Computed values

When the (110) surface of Bi2GeO5 (Cmc21) (ending in Bi over O and O, from the bulk band edges) is calculated with HSE06, the ionization energy is 5.64 eV.
We ran r2SCAN on a (101)-oriented surface of CaN$_2$ (I4/mmm) (terminated by half a layer of N, with half a layer of N and Ca beneath) and found that its E$_{vac}$ − E$_F$ is 3.40 eV.